Computed values

clean GaN(10-10), band of the torsion of OH bonded to Ga (one mode per cell) at the reacting site after the step H2O(g) → OH* + H* (at two bonded surface atoms (bare Ga and bare N)), slab model with a cell area of 1.3 nm²
functional: DFT (PBEsol)
remark: the product may have lower forms
harmonic normal-mode frequency: 456 cm⁻¹

HNEt2 adsorbed on bare Mo(110), not dissociated, surface concentration 0.89E14 cm-2
functional: r2SCAN+rVV10
slab deformation energy: 0.10 eV
adsorbate preparation energy: 0.15 eV
ΔE_int of the deformed adsorbate and slab: -1.74 eV
change in nonlocal dispersion energy on adsorption: -0.49 eV

4H-carborundum, nitrogen at an interstitial site paired with hydrogen at an interstitial site (Nᵢ–Hᵢ), 4H polytype, charge +1, Cs symmetry, local vibrational mode: the 3rd highest of 5, mainly a stretch of C-N
functional: RPBE at r2SCAN's lattice
mode frequency (harmonic): 1357 cm⁻¹

H-terminated Si₀.₅Ge₀.₅(100)-(2×1) (one H per dimer atom), C atom (in C5H9O2; bonded to 2 C and O) of reacted acetylacetone (enol) (turned into C5H9O2 (with H from the slab, on Si)), at a coverage of 0.82/nm²
functional: PBEsol ΔSCF on r2SCAN+rVV10 geometries
remark: not checked against measurements; one random arrangement of the alloy; other products may be lower
C 1s XPS chemical shift with respect to the C atom of gaseous acetylacetone that is bonded to O and 2 C and lies 1.25, 1.43 and 1.50 Å from its non-hydrogen neighbours: -2.18 eV

H-saturated Si(100)-2×1 (two H per dimer, one on each Si), band of the skeletal bend at N bonded to two C and Si (mixed with the motion of the slab's own bonds; one mode per cell) at the reacting site after the step Si-H* + Hf(NEtMe)4 → Si-NEtMe* + HfH(NEtMe)3, slab model with a cell area of 1.2 nm²
functional: r2SCAN+rVV10
remark: the product may have lower forms; less sure, as it couples to atoms that were held
harmonic normal-mode frequency: 438 cm⁻¹
harmonic frequency with H replaced by D: 407 cm⁻¹

amorphous mixed oxide of indium, gallium and zinc in the atomic proportions 1:1:2, O atom (bonded to 1 Ga and 3 Zn; 3.32 Å from the defect) at an O vacancy (charge +2; the missing O was bonded to 2 In and 2 Zn; nearest metals Zn at 1.7 Å, In at 2.6 Å, Ga at 3.0 Å, Zn at 3.1 Å and Zn at 3.2 Å)
functional: r2SCAN meta-GGA
remark: not checked against measurements; a learned potential made the glass; includes a lasting rearrangement of the glass; without the cell's charged background, about 0.2 eV higher per unit of positive charge; with the core hole its sign may differ
initial-state chemical shift of the O 1s binding energy from its mean in the defect-free film: 0.36 eV
initial-state contribution to the O 1s binding energy shift, referenced to the same atom with no defect present: -0.04 eV

dissociative electron attachment to gas-phase MoO(OH)₂ yielding Mo(OH)₂⁻ + O
functional: PBE0-D3(BJ)//ωB97X-D3(BJ)
remark: not checked against measurements; a ground state's spin is unsure
0 K thermochemical threshold energy: 5.93 eV

Ti2CN (I41/amd), Al on C's site, an ordered alloy
functional: r2SCAN meta-GGA
Al Bader charge: -0.04 e
local magnetic moment on Al: 0.0 μ_B
defect relaxation volume: 11.8 Å3
closest Al-Ti contact: 2.33 Å

polar o-phase HfO₂ (Pca2_1) doped with Y on 6.25% of cation sites, with 1.56% of the O sites vacant for charge compensation and a further 1.56% vacant uncompensated, zero stress, single Hf₃₀Y₂O₆₂ SQS cell, homogeneous polarization switching with polar and spacer layers interchanged
functional: r2SCAN+rVV10
remark: not checked against measurements
ΔEsw (switching barrier): 64.6 meV per formula unit
energy difference between the reversed and initial states at fixed dopant positions: 9.8 meV per formula unit
Ps along c (ΔP/2): 52.7 μC cm⁻²

free-standing (111) slab of polar orthorhombic (Pca21) ZrO₂ with 3 cation layers, polarization along c, per 46 Å² cell: 4 H₂O on each side, 1 H⁺ removed from the positive side and added to the negative side
functional: r2SCAN+rVV10
remark: not checked against measurements
mean cation q_Bader (cation layer 1 from the +P face): 2.68 e
mean cation q_Bader (cation layer 2 from the +P face): 2.68 e
mean cation q_Bader (cation layer 3 from the +P face): 2.68 e

diamond-cubic Ge (Fd-3m), Y on Ge's site, charge -1, Y relaxed off the site
functional: DFT (PBEsol)
remark: from a small supercell, whose images affect the defect strongly; rough, as it relaxed to another structure than r2SCAN's; that move may be an artifact of one k-point; rough, as its distortion may be an artifact of one k-point
minimum yttrium–germanium separation within the combined coordination environment of Y and its starting site: 2.78 Å
d(Y–Ge) for the 2nd closest Ge neighboring Y or its starting site: 2.81 Å
Y–Ge distance for the 3rd nearest Ge atom among the neighbors of Y and of its initial site: 2.95 Å
distance r(Y–Ge) to the 4th nearest Ge (counting atoms neighbouring Y or its site before relaxation): 2.97 Å
distance r(Y–Ge) to the 5th nearest Ge (counting atoms neighbouring Y or its site before relaxation): 3.05 Å
distance r(Y–Ge) to the 6th nearest Ge (counting atoms neighbouring Y or its site before relaxation): 3.24 Å

the gas-phase dissociative ionization e⁻ + MoO2F → MoO2 + F⁺ + 2 e⁻
functional: CCSD(T)//ωB97X-D3(BJ)
remark: not checked against measurements; some of this molecule's thresholds have a large triples correction
0 K thermochemical threshold energy: 23.23 eV